Q: What does HSE06 give for a complex of a missing Si atom and Si-site Ga (v_Si–Ga_Si) in 4H-SiC in P6_3mc (remark: Ga_Si–v_Si(+1) can rearrange into a lower defect; Ga_Si–v_Si(0) can rearrange into a lower defect; Ga_Si–v_Si can rearrange into a lower defect; at or just beyond a band edge in HSE06)?
A: The donor level (+/0) above E_v is -0.09 eV and the donor level (+/0) below E_c is 3.23 eV.

Q: What does DD-RSH-CAM give for Mg on the In site (Mg_In) in AgMg2InS4 in I-42m?
A: The transition level (+/-) above E_v is 1.18 eV and the transition level (+/-) below E_c is 2.44 eV.

Task: estimate the r²SCAN with HSE06 band edges result for a missing P atom (v_P) in luzonite-type InGa3P4.
Answer: double acceptor level (-/2-) above E_v 1.58 eV, double acceptor level (-/2-) below E_c 0.47 eV, triple acceptor level (2-/3-) above E_v 1.69 eV and triple acceptor level (2-/3-) below E_c 0.35 eV

Q: What does r²SCAN give for a complex of O-site S and O-site N (S_O–N_O) in monoclinic Ga2O3?
A: The transition level (3+/+) above E_v is 0.35 eV and the transition level (+/-) above E_v is 2.05 eV.

Task: estimate the HSE06 result for P-site O (O_P) in SrCaZnP2 in Cmc2_1 (at (0, 0.42, 0.8), Wyckoff 4a) (remark: further charges may be stable).
Answer: donor level (+/0) above E_v 0.97 eV and donor level (+/0) below E_c 0.03 eV

Q: What does HSE06 give for P-site Si (Si_P) in SrP3 in C2/m (Wyck. 4i, x/a = 0.42, y/b = 0, z/c = 0.13)?
A: The acceptor level (0/-) above E_v is 0.04 eV and the acceptor level (0/-) below E_c is 0.93 eV.

Q: What does HSE06 give for a missing O atom (v_O) in Ba3CdTa2O9 in P-3m1 (Wyck. 6i, x/a = 0.18, y/b = 0.82, z/c = 0.69) (remark: further charges may be stable)?
A: The transition level (2+/0) above E_v is 3.41 eV and the transition level (2+/0) below E_c is 1.69 eV.

Q: What does HSE06 give for H at an interstitial site (H_i) in orthorhombic Ru2Ge3?
A: The donor level (+/0) above E_v is 0.87 eV and the donor level (+/0) below E_c is 0.00 eV.